Calculated properties

Compound	Symmetry	System	Theory	Remark	Result
tungsten	Im-3m, no. 229	F_{i} migration, F2 pressure of 1 bar, dilute limit assumed, compound phases excluded	r2SCAN+rVV10 + harmonic transition-state theory on rescaled r2SCAN geometries and vibrations	not checked against measurements	log₁₀[Φ/(atoms m⁻¹ s⁻¹)] at 100 °C -25.8; log₁₀[Φ/(atoms m⁻¹ s⁻¹)] at 400 °C -6.4; log₁₀[Φ/(atoms m⁻¹ s⁻¹)] at 800 °C 2.7
amorphous Ga2O3	-	O atom (bonded to 3 Ga; 2.65 Å from the defect) at an O vacancy holding one H (charge -1; as H on metal; the missing O was bonded to 3 Ga; nearest metals Ga at 1.7 Å, Ga at 1.9 Å, Ga at 2.2 Å, Ga at 2.7 Å and Ga at 3.2 Å)	r2SCAN	such values missed their lab check; a learned potential made the glass; metals trap two of the electrons, and in HSE06 such forms are almost never as stable as charge +1	¹⁷O QCC (C_Q) 5.31 MHz; quadrupolar asymmetry parameter ηQ 0.44
a-SiO2 (4.1 OH/nm²)	-	reaction O-H* + HfCp(NMe2)3 → O-Hf(C5H5)(NMe2)2* + HNMe2 (HfCp(NMe2)3 = (cyclopentadienyl)tris(dimethylamido)hafnium) at a full inhibitor layer of 1,3-dimethylimidazol-2-ylidene (bound by IMe + H* → C5H9N2*; 0.7 per nm²), cell footprint 1.45 nm²	rev-vdW-DF2//r2SCAN+rVV10	not checked against measurements; one patch of a glass that a learned potential made; the separated products may be too high; the slab has a lower form	reaction energy to the fully separated products, referenced to the separated reactants -1.57 eV
the gas-phase dissociative electron attachment e⁻ + Ir(O2CH)2 → Ir(O2CH)⁻ (rearranged) + O2CH	-	-	PBE0-D3(BJ)//ωB97X-D3(BJ)	not checked against measurements; a ground state's spin is unsure	thermochemical threshold Eth(0 K) 2.92 eV
pair of neutral Tc and Ag atoms in vacuum	-	CM-frame energies, classical scattering off the repulsive wall of the lowest electronic state found	scalar-relativistic PBE0	not checked against measurements	transport cross-section σtr at E = 100 eV 4.84 Å²; transport cross-section σtr at E = 300 eV 3.11 Å²; transport cross-section σtr at E = 1000 eV 1.81 Å²; transport cross-section σtr at E = 3000 eV 0.993 Å²
gaseous Rh(acac)(cod)	-	name: (acetylacetonato)(1,5-cyclooctadiene)rhodium	ωB97M-V//ωB97X-D3(BJ)	not checked against measurements	IP_vert 7.08 eV; first adiabatic ionization energy 6.83 eV
loss of NCO from PCl2(NCO) to give PCl2 in the gas phase	-	-	B2GP-PLYP-D3(BJ)//ωB97X-D3(BJ)	not checked against measurements	dissociation energy at 0 K 3.64 eV
Si:ZrO2, tetragonal P42/nmc, 6.25% cation-site substitution, dopants ordered into adjacent cation planes in turn perpendicular to the polar-phase c axis	-	no external stress, supercell composition Zr30Si2O64	HSE06 on r2SCAN+rVV10 geometries	not checked against measurements	theoretical band gap Eg (counting any defect levels) 5.81 eV
pair of neutral Be and Pt atoms in vacuum	-	lowest electronic state found, unrestricted calculation	scalar-relativistic r2SCAN	-	expectation value of S² at a separation of 1.6 Å 0.00
amorphous multicomponent oxide with In, Ga and Zn cations in a mole ratio of 3:2:1	-	O atom (bonded to 3 Ga; 2.18 Å from the defect) at an O vacancy (charge +2; the missing O was bonded to 2 In and 2 Ga; nearest metals In at 2.2 Å, Ga at 2.2 Å, Ga at 2.3 Å, In at 2.4 Å and In at 3.0 Å)	r2SCAN	such values missed their lab check; a learned potential made the glass; includes a lasting rearrangement of the glass	¹⁷O QCC (C_Q) 6.14 MHz; quadrupolar asymmetry parameter ηQ 0.49
Si0.75Ge0.25(001)-(2×1) with H background coverage around the reaction site, fully strained to Si (−1.0%)	-	reaction Cl* + H* → HCl(g) (recombinative desorption) at the two atoms of one dimer (Si-Cl and Si-H), cell cross-section 2.36 nm² parallel to the surface	ωB97M-V//r2SCAN+rVV10	r2SCAN+rVV10 missed its lab check on barriers; one random arrangement of the alloy; the saddle may be that of another motion	activation energy 2.85 eV; Ea,rev (from adsorbed products) 0.01 eV; overall reaction barrier, maximum energy rise from any state to a subsequent state, including product desorption 3.15 eV
AlN(0001) with 3/4 ML NH2 and 1/4 ML NH3 on the top-layer Al atoms	-	reaction N-H* + HfCp(OMe)3 → N-Hf(OMe)3* + CpH (HfCp(OMe)3 = (cyclopentadienyl)trimethoxohafnium), cell footprint 1.00 nm²	HSE06-D3(BJ)//r2SCAN+rVV10	not checked against measurements; the polar slab has an unscreened field	adsorbed-product state energy with respect to the isolated reactants -1.08 eV; reaction energy to the fully separated products, referenced to the separated reactants -0.72 eV; E(separated products) − E(separated reactants), with the surface annealed -0.87 eV; energy of desorption of the volatile product 0.36 eV
reaction Si3H8* → SiH3SiH2SiH2* + H* on Si-terminated ZrSi2(021) (axes c < a < b)	-	-	r2SCAN+rVV10//rev-vdW-DF2	not checked against measurements; a pose with a barely broken bond is lower	reaction energy for separately adsorbed reactants and products -1.62 eV
a-TiO2 (4.1 OH/nm²)	-	reaction HfCp2Cl2 → Hf(C5H5)2Cl* + Cl* (HfCp2Cl2 = dichlorobis(cyclopentadienyl)hafnium), in-plane cell area 1.46 nm², pressure of the gas 10 Pa	transition-state theory on HSE06-D3(BJ)//r2SCAN+rVV10	r2SCAN+rVV10 missed its lab check on sticking probabilities; one patch of a glass that a learned potential made; the product can fall back, so it assumes a further step that takes 1 s	log10 of net reaction events per site per second at 150 °C, disregarding competing reactions 1.3; log10 of net reaction events per site per second at 250 °C, disregarding competing reactions 0.7; log10 of net reaction events per site per second at 350 °C, disregarding competing reactions -1.6; log10 of net reaction events per site per second at 450 °C, disregarding competing reactions -3.4
ligand-exchange pathway from Al(CH3)2Cl + AlH3 to AlH(CH3)2 + AlH2Cl in the gas phase	-	-	ωB97X-D3(BJ)	-	r(Al–H) for the bond formed in the first product 1.59 Å; Mayer bond order of the new Al-H bond in the first product 0.94; Hirshfeld charge of Al in the first product 0.55 e; Al-Cl bond length in the second product (bond formed by the reaction) 2.10 Å; BO_Mayer(Al–Cl) of the new bond in product 2 1.18; net charge on Al in the second product from Hirshfeld population analysis 0.52 e
reaction Ru(cymene)* + O* → Ru* + cyclo[C(CH(CH3)2)CH(O)CHC(CH3)CHCH]* on Ru(0001)	-	cymene: p-cymene	RPBE//rev-vdW-DF2	this method puts whole depositions too far uphill	reaction energy for separately adsorbed reactants and products 2.15 eV
zinc-blende boron phosphide	F-43m, no. 216	Mo_{B} center, q = -1, without phonon-carrier scattering	r2SCAN + T-matrix and Boltzmann transport	this method missed its lab check on dopants that give free carriers	κL at 300 K with 1 × 10¹⁷ defects/cm³ 465 W m⁻¹ K⁻¹; 300 K lattice thermal conductivity at a defect density of 1E18 cm-3 424 W m⁻¹ K⁻¹; lattice thermal conductivity κl (300 K, 1e19 defects/cm³) 304 W m⁻¹ K⁻¹; κph (T = 300 K, N_def = 1 × 10²⁰ cm⁻³) 135 W m⁻¹ K⁻¹; κL at 300 K with 1 × 10²¹ defects/cm³ 41.6 W m⁻¹ K⁻¹
gaseous dmap⁺	-	singlet, rearranged, cation of: 1-dimethylamino-2-propoxyl radical	ωB97X-D3(BJ)	-	smallest C–H separation 1.093 Å; shortest C-C distance 1.523 Å; smallest C–O separation 1.421 Å; smallest C–N separation 1.272 Å
amorphous Si3N4 with 4.3 NH2 and 4.3 NH per 100 Å² of surface	-	reaction [C5H7O2]* + TiCl4 → Cl* + [C5H7O2]TiCl3 at a full inhibitor layer of acetylacetone (enol) (bound by Hacac + NH2* → C5H7O2* + NH3; 3.4 per nm²), in-plane cell area 1.16 nm², pressure of the gas 10 Pa	transition-state theory on rev-vdW-DF2//r2SCAN+rVV10	not checked against measurements; a higher saddle may lie on the way; its edge-sharing tetrahedra may be unusually reactive; one patch of a glass that a learned potential made; the slab has a lower form; with estimated vibrations	activation energy for reaction out of the adsorbed state from the Arrhenius equation at 250 °C 3.46 eV; base-10 logarithm of the unimolecular rate constant from the adsorbed state in s⁻¹ at 250 °C -20.3; log10 of the reverse rate constant in s⁻¹ at 250 °C -22.6; log10 of the reaction probability at 250 °C -29.6
monoclinic (P21/c) ZrO2 with La on 6.25% of the cation sites and compensating vacancies on 1.56% of the O sites	-	clamped to the polar phase's (001) plane at -2% biaxial strain, in its own lowest orientation, one quasi-random Zr30La2O63 cell	r2SCAN+rVV10	-	mass per unit volume 6.055 g/cm³; effective polar phonon frequency 351 cm^-1
In-Zn-O in the amorphous phase (In:Zn at. ratio 5:1)	-	metal with a share of the trapped electrons at an O vacancy (charge 0)	HSE06 ΔSCF on r2SCAN geometries	not checked against measurements; a learned potential made the glass; most sites may ionize in a larger cell; some sites aren't minima in HSE06; some sites include a lasting rearrangement of the glass	site-averaged In 3d CLS in 5-fold oxygen coordination (4 sites, site BE minus mean In BE in the defect-free film) -0.51 eV
O vacancy with 2 added H atoms near the amorphous Al2O3/amorphous InGaZnO4 interface	-	in the amorphous InGaZnO4, 1.6 Å away from interface 2	HSE06	one site in one model; the passivant doesn't stay bonded at the defect	total spin magnetization in charge state +1 1 Bohr magnetons; Hirshfeld spin on the main spin-bearing atom, Zn, q = +1 0.32 Bohr magnetons
the reaction Al(CH3)2Cl2* + ScCl2* → Al(CH3)Cl2* + Sc(CH3)Cl2* on Al/Sc-terminated Al3Sc(111)	-	-	harmonic transition-state theory on RPBE//rev-vdW-DF2	the saddle is only one stage's, and another may be higher; DFT didn't follow the whole path	log10(kf/s⁻¹) at 200 °C, per site at unit coverages 3.9; log10(kf/s⁻¹) at 300 °C, per site at unit coverages 5.6; log10(kf/s⁻¹) at 400 °C, per site at unit coverages 6.7; log10 of the reverse rate constant in s⁻¹ at 300 °C, per site at unit coverages 4.4
reaction Ti(C6H6)2(g) + 4 SiHCl3(g) → TiSi2(s) + 2 C6H6(g) + 2 SiCl4(g) + 4 HCl(g)	-	-	CCSD(T) with measured sublimation enthalpies and rev-vdW-DF2's formation energy of the solid	-	reaction enthalpy at 298 K 1.25 eV